Calculated properties

Compound	Space group	Case	Theory	Remark	Result
SiCl4 on Ru/Si-terminated RuSi(110) (CsCl type) with 14.4 Si/nm² precoverage	-	lateral cell area: 0.97 nm²	r²SCAN+rVV10//rev-vdW-DF2	the same calculation in rev-vdW-DF2 missed its lab check on clean surfaces	adsorption energy E_ads (negative = bound) -0.44 eV; change in E_ads with respect to the pristine surface (positive = less strongly bound) 0.08 eV
ordered AlSb0.75As0.25	P-43m, no. 215	oxygen interstitial, ordered compound, μi set to the pure elements	HSE06	a lower state may be missing; not checked against measurements	formation energy (EF = Eg/2) -1.96 eV; stable charge state q at midgap EF -2 e; E_form at the VBM (q = +1) -1.72 eV; E_form at the VBM (q = 0) -1.65 eV; E_form at the VBM (q = -2) -0.54 eV
amorphous InGa3Zn2O8 with an amorphous Al2O3 overlayer	-	added O atom (bonded to 1 O at 1.46 Å and 3 Al at 2.05 to 2.12 Å; 2.9 Å into the amorphous Al2O3 from the interface) at interstitial O (charge 0; 2.9 Å into the amorphous Al2O3 from the interface) in a stack	HSE06 ΔSCF	atoms' shifts narrowly missed their lab check; one small model of the interface; includes a wider rearrangement of the stack	O 1s binding energy shift relative to the average inside the defect-free amorphous Al2O3 1.63 eV
amorphous Ga-Zn-O with Ga:Zn = 5:1	-	Zn atom (with a share of the trapped electrons; neighbours O at 1.91, 1.99 and 2.16 Å; nearest metal Ga at 2.34 Å; 2.56 Å from the defect) at interstitial H (charge -1; as a hydroxyl; nearest metals Zn at 2.5 Å, Ga at 2.5 Å, Zn at 2.6 Å, Ga at 2.8 Å and Ga at 3.0 Å)	r²SCAN	not checked against measurements; a learned potential made the glass; metals trap two of the electrons; without the cell's charged background, about 0.2 eV higher per unit of positive charge; with the core hole its sign may differ	Zn 1s BE shift (initial state only) vs. mean Zn BE of the defect-free film 0.00 eV; Zn 1s BE shift (initial state only, same atom, defective minus pristine) 0.07 eV
4H-SiC	-	silver interstitial, 4H polytype, charge +1, atom: Ag with 6 C at 2.11 to 2.52 Å and 6 Si at 2.26 to 2.45 Å, part of the defect	PBEsol ΔSCF on r²SCAN geometries	such values missed their lab check, which had only other elements	Ag 3d core-level binding energy shift relative to substitutional Ag on the Si site in charge state -3 3.94 eV
amorphous In-Ga-O with In:Ga = 1:5	-	Ga atom (bonded to 4 O; to 5 O without the defect; 3.43 Å from the defect) at an O vacancy holding one H (charge -1; as H on metal; the missing O was bonded to 1 In and 2 Ga; nearest metals In at 1.8 Å, Ga at 2.0 Å, Ga at 2.2 Å, Ga at 3.3 Å and Ga at 3.5 Å)	LAK on r²SCAN geometries	such values missed their lab check; a learned potential made the glass; metals trap two of the electrons, and in HSE06 such forms are almost never as stable as charge +1; the sign means little, as η is near 1	⁷¹Ga quadrupole coupling constant (C_Q) 14.5 MHz
reaction of H3O⁺(aq) with the AlN model cluster AlCl2(H2O)-NH2 that hydrolyzes the Al–N bond	-	reactants plus 3 explicit H2O, etchant conc. 1 M, hydrolysis route	LC-ωPBE-D3(BJ)/SMD//B3LYP-D4	this method missed its lab check; the metal has fewer neighbors than in many solids, so may react far more easily than its film; the metal may hold too few waters; ωB97M-V's barriers on metals are below measured ones	ΔG‡ at 25 °C (maximum rise in G from the reactants or any prior minimum) 60.0 kJ/mol; log10 of the per-bond transition state theory rate in s⁻¹ at 25 °C in 1 M etchant 2.3
wet-etch reaction in which aqueous NH2O⁻ breaks the Si-Si bond of silicon modeled as a SiH(SiH3)F-SiH3 cluster	-	3 added explicit waters, c(etchant) = 1 mol/L, along the associative path	B3LYP-D4/C-PCM	this method missed its lab check	ΔG at 25 °C from the lower to the upper of the two points defining the ωB97M-V barrier 61.6 kJ/mol
α-Al2O3	-	manganese incorporated on the aluminum sublattice, charge +1, spin 3/2, about C3 symmetry, nucleus: Al with 6 O at 1.84 to 2.02 Å, 3.57 Å from the atom with the most spin, mean of 3 alike	HSE06	the isotropic part lacks core polarization	isotropic ²⁷Al HFCC 1.53 MHz; ²⁷Al anisotropic hyperfine constant b (A∥ = a + 2b) 0.56 MHz
amorphous Ga-Zn-O with Ga:Zn = 1:2	-	Zn atom (with a share of the trapped electrons; neighbours O at 1.93, 2.04 and 2.05 Å; nearest metal Zn at 2.48 Å; 4.13 Å from the defect) at interstitial H (charge -1; as a hydroxyl; nearest metals Zn at 2.3 Å, Zn at 2.4 Å, Zn at 2.6 Å, Zn at 2.7 Å and Ga at 3.0 Å)	r²SCAN	such values missed their lab check; a learned potential made the glass; metals trap two of the electrons, and in HSE06 such forms are almost never as stable as charge +1; includes a lasting rearrangement of the glass	C_Q(⁶⁷Zn) -16.2 MHz; ηQ 0.51
pristine GaN(10-10)	-	Si atom (in H4Si2; bonded to 2 H and Si, and to N of the surface; one of 2 alike) of reacted Si2H6 (split into H4Si2 (on N) and 2 × H (on Ga)), coverage = 1.01/nm2	r²SCAN on r²SCAN+rVV10 geometries	other products may be lower	Si Bader charge (ground state) 2.02 e; Si Bader charge (core-hole state, incl. hole charge) 1.16 e; extra electrons in the adsorbate's Bader volumes with the core hole relative to the ground state (overestimate of charge transfer) 0.53
hexagonal La2O3	P-3m1	Bi on La's site, net spin 1 μB at charge -1 and 0 μB at charge -2	r²SCAN	one charge is never the lowest (negative U); the same atoms are lower as another defect	total mass-weighted distortion ΔQ (-1/-2) 4.66 amu^½ Å; maximum atomic displacement between charge states -1 and -2 0.34 angstrom
tetragonal SrTiO3	I4/mcm	Mo on Ti's site, charge 0, spin 1, about C4h symmetry, nucleus: Ti with 6 O at 1.93 to 2.00 Å, 3.93 Å from the atom with the most spin, mean of 4 alike	r²SCAN on HSE06 geometries	not checked against measurements; some of the distortion may be the host's own	⁴⁷Ti quadrupolar coupling constant 4.24 MHz
Mo(110) with no preadsorbed species	-	band of the antisymmetric W-F stretch of F bonded to Mo and W (2 modes per cell) at the reacting site after the step WF5* → WF4* + F* (earlier: WF6 dissociates at its bond to F), A_cell = 1.1 nm²	r²SCAN+rVV10	not checked against measurements; other bonds also changed, which the equation doesn't show; the product may have lower forms	IR band intensity per simulation cell (electric field along the surface normal) 0.6 km/mol
amorphous Ga-Zn-O with Ga:Zn = 1:1	-	Zn atom (bonded to 4 O; 3.42 Å from the defect) at interstitial H (charge -1; as H on metal; nearest metals Zn at 1.6 Å, Zn at 1.8 Å, Ga at 2.9 Å, Zn at 3.2 Å and Zn at 3.3 Å)	HSE06 on r²SCAN geometries	such values missed their lab check; a learned potential made the glass; usually not the lowest form at this charge; the sign means little, as η is near 1	C_Q(⁶⁷Zn) 32.6 MHz
bare Ru(0001)	-	band of the antisymmetric C-H stretch of CH3 bonded to Al (2 modes per cell) at the reacting site before the step AlMe2* → AlMe* + Me* (earlier: AlMe3 monomer dissociates at its bond to Me), 1.0 nm² cell	PBEsol	such values missed their lab check in r2SCAN+rVV10; one Me had left the Al atom beforehand, which the equation doesn't show; other bonds also changed, which the equation doesn't show	intensity-weighted average harmonic wavenumber 3042 cm^-1
Ge-doped ZnO (P63mc, 2.08% of Zn sites substituted, 8.8×10²⁰ cm⁻³)	-	ordered neutral dopants, r2SCAN lattice parameters of the pristine host, site symmetry 3m, spin-orbit coupling neglected	TASK on r²SCAN geometries	the same calculation in HSE06 missed its lab check	optical band gap widening of the undoped host with the same number of electrons in the rigid-band model 1.584 eV; optical mass for the same number of electrons added to the frozen bands of the undoped host 0.506 m0; ħω_p (unscreened, undoped host in the RBA, equal electron density) 2.19 eV
Ca-doped GaAs (F-43m, 6.9×10²⁰ cm⁻³, 3.12% of Ga sites substituted)	-	periodic dopants in charge state q = 0, undoped lattice parameters from r2SCAN, w/o SOC	LAK on r²SCAN geometries	not checked against measurements	Fermi-surface spectral weight of the unfolded band 68 %; Ca-derived fraction of the band at the Fermi level EF 4.2 %; percentage contribution of the replaced atom to the undoped band at the Fermi level 0.9 %
monoclinic HfO2	P21/c	interstitial Fe, charge +2, 2 unpaired electrons, no free-carrier scattering, averaged over directions	PBEsol (partly with r²SCAN force constants) + T-matrix and Boltzmann transport	the same calculation in r2SCAN missed its lab check on dopants that give free carriers; the defect's scattering is probably a little low; leaves out scattering by the defect's spin or reorientation; the host's anharmonic force constants fit less well than usual; sensitive to a small gap between the defect's levels	lattice thermal conductivity at room temperature for a defect concentration of 1 × 10¹⁷ cm⁻³ 13.1 W/(m·K); 300 K lattice thermal conductivity at a defect density of 1E18 cm-3 13.1 W/(m·K); κ_lat(300 K) at a defect concentration of 1×10¹⁹ cm⁻³ 12.8 W/(m·K); 300 K lattice thermal conductivity at a defect density of 1E20 cm-3 10.9 W/(m·K); lattice thermal conductivity at room temperature for a defect concentration of 1 × 10²¹ cm⁻³ 5.97 W/(m·K)
beta-Ga2O3	C2/m	Ca on Ga's site next to Zr on Ga's site, charge +1, spin 1/2, on the Ga site with 6 O at a mean 2.00 Å and the Ga site with 6 O at a mean 2.00 Å, about C1 symmetry, nucleus: Ga with 4 O at 1.80 to 1.91 Å, 1.91 Å from the atom with the most spin	r²SCAN on HSE06 geometries	the isotropic part lacks core polarization; in a test radical the isotropic part was over 25% off the all-electron value	A_iso(⁶⁹Ga) -73.8 MHz; anisotropic part (A∥ − a_iso)/2 of the ⁶⁹Ga hyperfine interaction 1.45 MHz
the aqueous cleavage of the Si-N bond of SiF3-NHSiH3 (a cluster model of silicon nitride) by H3PO4	-	2 further explicit waters, etchant at 1 mol/L, associative path	LC-ωPBE-D3(BJ)/SMD//B3LYP-D4	this method missed its lab check; in ωB97M-V/SMD it lies below a neighboring minimum, so is no barrier from that side	relative Gibbs energy of TS1 (Si-O formation, 25 °C, separated reactants taken as zero) 30.5 kJ/mol
MeCp adsorbed on Al-terminated D023-ZrAl3(110)	-	-	rev-vdW-DF2	this method missed its lab check	formation energy (reference species: CH4(g), H2(g)) 5.29 eV
amorphous oxide with a metal composition of In:Ga:Zn = 2:3:1	-	O atom (neighbours Ga at 1.84 Å (which has 4 O), Ga at 1.87 Å (4 O), In at 2.17 Å (5 O); 2.86 Å from the defect) at an O vacancy (charge +2; the missing O was bonded to 2 Ga and 1 Zn; nearest metals Zn at 2.2 Å, In at 2.5 Å, Ga at 2.7 Å, Ga at 3.0 Å and Zn at 3.2 Å), 1 eV line broadening, absolute energy scale set by the measured peak of ZnO	r²SCAN with half a core hole	not checked against measurements; a learned potential made the glass	maximum cross-section σ_max of the 1st of 2 O K-edge absorption peaks 1.43 Mb; O K-edge XANES peak height (absolute cross section, 2nd of 2 peaks) 0.51 Mb
slab model of the tetragonal ZrO2 (101) surface (P42/nmc, free-standing, 6 cation layers)	-	indexed on a 3.6 × 3.6 × 5.2 Å cell, with 2 H2O taken up on each face, doped with 1 Al for Zr and 1 interstitial H per 45 Å² cell, dopants in the second cation layer	r²SCAN+rVV10	not checked against measurements	dopant-induced mean bond-vector change of cation layer 1 (layers counted from the face near the dopants) 0.38 angstrom; dopant-induced mean bond-vector change of cation layer 2 (layers counted from the face near the dopants) 0.28 angstrom; dopant-induced mean bond-vector change of cation layer 3 (layers counted from the face near the dopants) 0.10 angstrom; dopant-induced mean bond-vector change of cation layer 4 (layers counted from the face near the dopants) 0.03 angstrom; dopant-induced mean bond-vector change of cation layer 5 (layers counted from the face near the dopants) 0.01 angstrom; dopant-induced mean bond-vector change of cation layer 6 (layers counted from the face near the dopants) 0.01 angstrom
gas-phase oxidative addition of GeH4 to Rh(CH2CHCH2)(CO)2 to form RhH(CH2CHCH2)(GeH3)(CO)2	-	-	ωB97X-D3(BJ)	a species has a lower, rearranged form	entropy of reaction at 298 K and 1 bar -143.9 J/(mol K); zero-point vibrational energy contribution to the heat of reaction 8.7 kJ/mol
gaseous Si(CH3)3(N(C(CH3)(NCH(CH3)2))(CH(CH3)2))	-	-	ωB97X-D3(BJ)	-	electric dipole magnitude 2.24 D
α-cristobalite SiO2(101) with 4.9 single silanols per nm²	-	band of the rock of CH3 bonded to C (mixed with the C-C stretch of CH2 bonded to C and Si; wag of CH2 bonded to C and Si; one mode per cell) at the reacting site after the step O-H* + Si(nPr)Cl3 → O-Si(nPr)Cl2* + HCl, 1.6 nm² cell	PBEsol	such values missed their lab check in r2SCAN+rVV10; the product may have lower forms	ν̃_harm 1056 cm^-1
sublimation 1/2 Zr2(C7H17N2O)2(OiPr)6(s) → ZrC16H38N2O4(g) (C7H17N2O has SMILES CN(C)CC([O-])CN(C)C)	-	molecular crystal, sp. gr. C2/c, Z_prim = 4, one ordered configuration of the disordered crystal	rev-vdW-DF2	this method missed its lab check on differences between like compounds; this functional's sublimation energies depend on the pseudopotentials	vibrationless sublimation energy Δ_subE at 0 K 174.5 kJ/mol; ΔH_sub(298 K) estimated as ΔE_static − 2RT 169.6 kJ/mol
antipolar orthorhombic (Pbca) ZrO2 with Sc on 12.5% of the cation sites and Mo on 6.25% of the cation sites	-	stress-free, one quasi-random Zr26Sc4Mo2O64 cell	HSE06 on r²SCAN+rVV10 geometries	not checked against measurements	calculated bandgap (counting any defect levels) 3.1 eV
Mn-substituted In2O3 (Ia-3, 3.12% of In atoms replaced, dopant density 9.5×10²⁰ cm⁻³)	-	periodic neutral doping, 6 O neighbour shell, cell fixed at the r2SCAN lattice of the undoped host, site symmetry 2	r²SCAN	not checked against measurements; another form is close in energy, and other methods may prefer it	mean lattice strain Δa/a on cell relaxation -0.187 %; dopant lattice expansion coefficient β = (Δa/a)/N -1.96 Å^3; calculated bandgap variation arising from impurity-induced lattice strain alone 0.032 eV
tetragonal (P42/nmc) Hf0.5Zr0.5O2 with Y on 6.25% of the cation sites and H on 3.12% of the anion sites	-	stress-free, one quasi-random Hf15Zr15Y2O62H2 cell	r²SCAN	the same calculation in r2SCAN+rVV10 missed its lab check; the tetragonal cell is distorted, and is tetragonal only on average; functionals disagree widely	εr^S (static, mean) 39.0; smallest principal static relative permittivity, strain-clamped 19.9; middle eigenvalue of the static dielectric tensor at fixed strain 45.5; highest principal component of the static clamped-strain permittivity 51.4
thermal ALD of NiSi on Ni/Si-terminated NiSi(010) (axes b < a < c) from Ni(CH2CHCH2)Cp, then SiH2Cl2	-	doses: 10 Pa for 2 s then 100 Pa for 10 s, with 5 s purges	a mean-field microkinetic model on rev-vdW-DF2 (worse than guessing on published processes)	this model missed its lab check; growth from the precursor alone may be false; the precursor already loosens a ligand as it lands; the model has no sink for the precursor's carbon, so any that stays limits growth; some by-products' volatility is assumed; saturation is unsure, as dense layers rebuild the surface; no growth of NiSi, with solid C favoured; that may be false, as this functional puts deposition too far uphill; not yet steady	net GPC (Ni, 100 °C) 0.13 atoms/nm²; net GPC (Si, 100 °C) 0.13 atoms/nm²; net GPC (Ni, 200 °C) 0.12 atoms/nm²; net GPC (Si, 200 °C) 0.12 atoms/nm²